We ran HSE06-D3(BJ)//r2SCAN+rVV10 on the reaction Pd(N2H4)* + N2H4(g) → Pd(N2H4)2* at a top Pd atom (originally bonded to 4 Cl) on (110) facet of α-PdCl2 (1.55 nm² cell) (remark: not checked against measurements) and found that its reaction energy for uptake of the ligand is -1.85 eV.

We ran r2SCAN molecular dynamics on the Sb PKA in GaSb [F-43m] (bonded to 4 Ga, 144-atom cell at 0 K, kicked along [-0.08 -1 -0.75], 33° from pointing at a bonded neighbour, on a line that passes 0.7 Å from the Sb atom 4.3 Å ahead, one trajectory after a recoil of 17.2 eV) and found that its potential energy increase ΔU with respect to the ideal lattice after 862.58 fs is 9.48 eV.